At the DFT (r2SCAN) level, Cd2ZnTeO6 (P21/c) shows a heat of formation of -1.35 eV/atom.

According to r2SCAN+rVV10, MgZnSbN3 (Cmc21) has a magnetization M of 0.00 Bohr magnetons per atom.

At the DFT (r2SCAN) level, Sr8Al12O21Te2 (Cm) shows a magnetization M of 0.00 Bohr magnetons per atom.

At the DFT-PBEsol level, LiPt2Be (Fm-3m) shows an electrical resistivity due to phonon scattering at 300 K along the least resistive direction of 2.53 μΩ cm, a ratio of the largest to the smallest principal resistivity of 1.00, a ρph(77 K) from Ziman's resistivity formula of 0.36 μΩ cm, a phonon-limited temperature coefficient of resistivity α (300 K) of 0.40 % per K, a τ_Drude(300 K) of 32.9 fs and a PBEsol plasma energy of 7.68 eV.